Simulation summary

Ni [Fm3̄m, No. 225], cadmium as a solute on the (111) face, unreconstructed stepped (332) surface, 11.3 Å wide terraces, close-packed B steps with triangular microfacets, one step-edge Ni replaced by Cd every 7.3 Å along the edge by RPBE on rescaled PBEsol geometries → atomic magnetic moment of cadmium 0.0 μ_B